Calculated properties

When C on O's site next to Sc on Hf's site in monoclinic HfO2 [P21/c] (charge +1, at a 3-fold site of O, C1 symmetry, local vibrational mode: the only one, mainly a stretch of O-C) is calculated with PBEsol at r²SCAN's lattice (remark: its lab check passed, but had no case like this; the ground state's spin is unsure), the wave number within the harmonic approximation is 1288 cm^-1.
We ran r²SCAN-D4//ωB97X-D3(BJ) on an intermediate of the gas-phase ligand exchange PtF6 + BCl3 → PtClF5 + BCl2F (triplet, whose only reacting bonds are the old Pt-F and the new B-F) (remark: not checked against measurements; strong spin-orbit coupling is left out) and found that its enthalpy minus the summed enthalpies of the isolated reactants, all at 298 K is -31.7 kJ mol⁻¹.
We ran HSE06 on r²SCAN+rVV10 geometries on magnesium- and tantalum-codoped wurtzite GaN, with 16.7% and 8.33% of cation sites occupied, respectively (zero external stress, single Ga36Mg8Ta4N48 SQS cell, concerted ferroelectric switching via layered hexagonal geometry) (remark: not checked against measurements) and found that its ferroelectric switching barrier is 326.1 meV per formula unit.
When the gas-phase reaction RuCl3 + H2 → RuHCl2 + HCl is calculated with CCSD(T)//PBE0-D3(BJ) (remark: not checked against measurements; the program warned about an electronic state), the heat of reaction at 298 K (ΔH, negative if exothermic) is 2.7 kJ mol⁻¹.
When the gas-phase protolysis TiHCpCl2 + H2 → TiH2CpCl + HCl is calculated with ωB97M-V//ωB97X-D3(BJ) (remark: this method missed its lab check on activation energies; the saddle lies below the separated products), the activation enthalpy ΔH‡ at 298 K for the singlet pathway from isolated reactants is 161.9 kJ mol⁻¹.
When a C atom (bonded to 3 H and C; one of 3 alike) of intact adsorbed tBuOH on pristine rhodium (111) substrate (coverage 1.01 × 10¹⁴ cm⁻²) is calculated with RPBE ΔSCF on r²SCAN+rVV10 geometries (remark: its lab check passed, but had no case like this), the C 1s core-level binding energy relative to E_F (calibrated against one experimental peak) is 284.54 eV.
When a parallel bilayer of boron phosphide sliding from Ab Bc to Ab Ca stacking (stacking written from the bottom layer up, anion sites capitalized) is calculated with rev-vdW-DF2 (remark: not checked against measurements), the a (constrained to the monolayer lattice constant a_ML) is 3.210 Å, the change in the electrostatic potential discontinuity, top-side minus bottom-side vacuum is -309.4 mV, the switchable P_2D (half the absolute change in vertical dipole per area) is 1.370 pC/m, the maximum lateral force per unit area during interlayer sliding is 318 MPa, the 2D elastic coefficient C11 for an individual layer is 146.0 N/m and the 2D elastic coefficient C12 for an individual layer is 39.1 N/m.
We ran r²SCAN + a Boltzmann size-effect model on monoclinic CoGe (single-crystalline, (011) top surface, I ∥ [01-1], specularity parameter p = 0 at all surfaces) (remark: not checked against measurements; its bulk resistivity comes from a calculation that missed its lab check) and found that its 295 K resistivity of a 5 nm-thick film is 48.2 μΩ-cm, its 295 K resistivity of a 10 nm-thick film is 36.8 μΩ-cm and its 295 K resistivity of a 20 nm-thick film is 30.9 μΩ-cm.
When an In atom (bonded to 5 O; 2.87 Å from the defect) at interstitial H (charge -1; as H on metal; nearest metals Zn at 1.6 Å, Zn at 1.7 Å, In at 2.9 Å, In at 3.3 Å and Zn at 3.6 Å) in In-Zn-O in the amorphous phase (In:Zn at. ratio 2:1) is calculated with DFT (r2SCAN) (remark: such values missed their lab check, which had only other elements; a learned potential made the glass; usually not the lowest form at this charge; includes a lasting rearrangement of the glass), the ¹¹⁵In NQCC (C_Q) is 231 MHz and the quadrupolar asymmetry parameter η_Q is 0.40.
We ran DFT (r2SCAN) on cleavage through a sheet of Ru on Cu sites in the (111) plane of Cu [Fm-3m] (9.04 Ru per nm² or 1 per 2 primitive cells of the plane, neutral cell, cut between atomic planes 2.06 Å apart) and found that its cleavage stress σ at an opening of 0.25 Å (unrelaxed) is 21.2 GPa, its cleavage stress σ at an opening of 0.45 Å (unrelaxed) is 25.2 GPa, its cleavage stress σ at an opening of 0.65 Å (unrelaxed) is 24.0 GPa, its cleavage stress σ at an opening of 0.9 Å (unrelaxed) is 20.0 GPa, its cleavage stress σ at an opening of 1.4 Å (unrelaxed) is 11.4 GPa and its cleavage stress σ at an opening of 2.2 Å (unrelaxed) is 4.26 GPa.
When bismuth replacing carbon (Bi_C) in Si2CN4 [No. 41] is calculated with hybrid DFT (HSE06) (remark: spin-orbit coupling matters here, and is left out; the host's gap may be too narrow; this method missed its lab check), the trap level E_t − E_v (0/−1) is 2.24 eV and the trap depth E_c − E_t (0/−1) is 3.54 eV.
When gallium replacing silicon (Ga_Si) in 3C-SiC (spin-polarized, total moment 1 μB at charge state 0 and 0 μB at charge state -1) is calculated with DD-r²SCAN, the trap level E_t − E_v (0/−1) is 0.43 eV and the trap depth E_c − E_t (0/−1) is 2.17 eV. When SiC (3C, F-43m) is measured, the defect level above the valence band is 343 meV (for Ga, 4 K, acceptor, photoluminescence) and the defect level above the valence band is 343 meV, or 0.343 eV (single crystal, for Ga, acceptor, cubic site, photoluminescence).
We ran DD-PBE0 on HSE06 geometries on the calcium-vacancy pair (Ca_Y–v_O) in bixbyite Y2O3 (charge 0, spin 1/2, on the Y site with 6 O at a mean 2.28 Å, about C1 symmetry, nucleus: O with 4 Y at 2.23 to 2.30 Å, 2.23 Å from the atom with the most spin) and found that its isotropic ¹⁷O hyperfine constant A_iso is -8.02 MHz, its ¹⁷O anisotropic hfi parameter (A∥ − a)/2 is -1.61 MHz, its ¹⁷O C_Q is -0.82 MHz and its atomic spin population (Voronoi partitioning) is 0.010 electrons.
We ran rev-vdW-DF2 on Zn(C2H5)2 on C2H5-precovered Mo(110) (3.6 C2H5/nm²) (slab area 1.12 × 10⁻¹⁴ cm² per cell) (remark: this method missed its lab check on clean surfaces; the layer rearranges into a higher form than its reference, and a lower one may exist; an adsorbed state may be short-lived; it may split as it lands) and found that its shift in adsorption energy vs. the clean surface (positive if weaker) is 0.30 eV.
When the band of the Si-O stretch of OH bonded to Si (mixed with the bend of OH bonded to Si; motion of the slab's own bonds; 5 modes per cell) at the reacting site before the step O-H* + Ir(EtCp)(cod) → O-Ir(cod)* + EtCpH (cod = 1,5-cyclooctadiene) on α-cristobalite SiO2(101) with 4.9 single silanols per nm² (1.6 nm² cell) is calculated with rev-vdW-DF2 (remark: such values missed their lab check in r2SCAN+rVV10), the intensity-weighted centroid of the harmonic frequencies is 894 cm^-1.
When the reaction Ti(CH3NCH2)(N(CH3)2)3* → Ti(N(CH3)2)3* + CH3NCH2* on Si/Ti-terminated C54-TiSi2(131) (axes a < b < c) is calculated with rev-vdW-DF2 (remark: this method puts whole depositions too far uphill), the reaction energy relative to isolated adsorbed species, without coadsorbate interactions is -1.25 eV.